Simulation summary

antifluorite K2ReCl6 [Fm-3m] by HSE06 hybrid DFT (remark: not the ground state) -> calculated energy gap 2.83 eV
HfAg₂TeO₆ [Fm3̄m] by r2SCAN meta-GGA -> calculated energy gap 2.20 eV
CaSr₂NAs [Imma] by HSE06 hybrid DFT -> calculated energy gap 1.10 eV
Cu₃Co₅ [R3̄m], +2.25% biaxial strain in the (0001) plane by r2SCAN meta-GGA -> calculated energy gap 0.00 eV
C₆H₄Br₂S [P2₁/c], at 1 GPa by r2SCAN+D4 -> calculated energy gap 2.81 eV
Bi2YS4Cl [C2/m], on the lattice of Bi2InS4Cl by LAK -> calculated energy gap 2.38 eV
In₃Ru₂Ti₃ [P6̄2m] by optPBE-vdW -> calculated energy gap 0.00 eV
YClAt₂ [R3m] by HSE06+D3 -> calculated energy gap 2.70 eV